DFT results

Crystal  Symmetry  Case  Method  Remark  Result
GaP (gallium monophosphide)  F-43m  (110) APB, after in-plane rigid-body translation from the ideal structure, repeat period 29 Å  DFT (r2SCAN)  not checked against measurements  calculated band gap narrowing 0.512 eV; valence band edge relative to the perfect crystal's 0.409 eV; conduction band edge relative to the perfect crystal's -0.103 eV
formation of [Fe(C3H4N2)(H2O)5]²⁺ from [Fe(H2O)6]²⁺ and C3H4N2 in aqueous solution with release of H2O  -  ligand, in any protonation state: imidazole  r²SCAN-D4/SMD//B3LYP-D4 with 12 explicit outer waters  the same calculation in ωB97M-V/SMD missed its lab check; the method's mean absolute error on like measurements is 1.9 log units  log10 of the binding constant at 25 °C 4.5
first activated complex formed as NH3 splits the titanium–oxygen bond of Ti(OH)3-OTi(OH)3 (a cluster mimicking TiO2) in aqueous solution  -  3 further explicit waters, etchant at 1 mol/L, a path on which the metal first binds the new group; at this point: Ti-N forms  ωB97M-V/SMD//B3LYP-D4  -  Ti-O Wiberg bond order (bond to the leaving group) 1.03; intrinsic atomic orbital charge on the central Ti 1.50 e; intrinsic atomic orbital charge on the leaving O -0.73 e; Ti-N Wiberg bond order (forming bond) 0.07
the gas-phase reaction Ir(Me-amd)(CO)2 + NH3 → Ir(NH2)(CO)2 + HMe-amd  -  Me-amd: N,N'-dimethylacetamidinato  transition-state theory on ωB97M-V//PBE0-D3(BJ)  not checked against measurements; the saddle lies below the separated products; the reactants first form a complex; the barrier from the reactants' complex may be much higher  log10 of the rate per molecule in s⁻¹ under 100 Pa of the co-reactant (200 °C) -4.9; log10 of the rate per molecule in s⁻¹ under 100 Pa of the co-reactant (300 °C) -2.5; log10 of the rate per molecule in s⁻¹ under 100 Pa of the co-reactant (400 °C) -0.8